At the GGA-PBE level, Mo₂Se₃Te (P3m1, No. 156) ((0001) in-plane biaxial strain of +1.2%) shows a harmonic mean of the directional hole effective masses of 1.051 m₀.
At the GLLB-SC level, In3GaP4 (P-43m) (-1% biaxial strain in the (001) plane) shows a m_e* of 0.10 m₀.
According to AM05, LaPbAlTiO₆ (P4₂/mmc, No. 131) has a harmonic mean of the directional hole effective masses of 0.880 m₀.
At the PBE+D3(BJ) level, W2SSe3 (P-3m1) shows a ρ of 9.163 g/cm3, a ⟨d_NN⟩ of 2.494 Å, a unit-cell edge length a of 3.248 Å, a c of 25.26 Å and an average distance from the W site to its 6 nearest neighbors of 2.504 Å.
At the GGA-PBE level, cubic perovskite RbZnF₃ ((110) in-plane biaxial strain of +2%) shows a strain energy E_s of 3.744 meV per atom and a ⟨σ_∥⟩ (tension positive) of 2.312 GPa.
At the GGA-PBE level, Ta2PtNiSi2 (P21/m) (remark: doubtful: it includes the strain energy of another functional's geometry) shows a ΔH_f of -0.69 eV/atom.
At the RPBE level, Mn₂ZrTiO₆ (R3, No. 146) ((0001) in-plane biaxial strain of +1.2%) (remark: not the ground state) shows a largest atomic spin magnetic moment of 4.354 μB.
At the PBE+D3(BJ) level, cinnabar-type HgSe (P3221) (-1% biaxial strain in the (0001) plane) shows a strain energy E_s of 0.700 meV per atom and a ⟨σ_∥⟩ (tension positive) of -0.421 GPa.